First-principles data

Ta₈Ni in I4/mmm, (110) facet, 13.5 Å slab | BEEF-vdW | work function Φ: 5.02 eV
YSc2S3 in P-3m1, (10-10) surface, 9.6 Å film | HSEsol+SOC | work function Φ: 3.70 eV
Hf₃Zr₃GaSb₂ in P6̄2m, (101̄0) facet, 6.5 Å slab | DFT (PBEsol) | work function Φ: 3.85 eV
Pd₅Se₄ in P2₁/c, (001) facet, 10.8 Å slab | DFT (PBEsol) | work function Φ: 5.17 eV
BaIr₂Sn₂ in Fddd, (010) facet, 8.6 Å slab | HSE06 hybrid DFT | work function Φ: 3.60 eV
Nb₁₁Mo in Cmmm, (010) facet, 6.9 Å slab | r2SCAN meta-GGA | work function Φ: 4.66 eV
CoGe in Pnma, (001) surface, 6.0 Å film | optB86b-vdW | work function Φ: 4.76 eV
HfZr2STe5 in Cm, sheet, 1 layer | r2SCAN+D3(BJ) | work function Φ: 4.94 eV
ScTi₂Ga₄ in I4/mmm, (101) facet, 8.3 Å slab | HSE06 hybrid DFT | work function Φ: 4.54 eV
Co2PdNi2 in R-3m, (10-11) surface, 6.6 Å film | r2SCAN meta-GGA | work function Φ: 4.62 eV
PtNiO2, (11-20) film, about 7 Å thick (on the ordered crystal's own axes), with Hg for the outermost Ni | HSE06 hybrid DFT (remark: doubtful: the cells may be in different spin or electronic states, so their differences needn't come from the stated change) | work function Φ: 4.11 eV
PdAgZnIn in F4̄3m, (110) facet, 6.8 Å slab | r2SCAN meta-GGA | work function Φ: 4.47 eV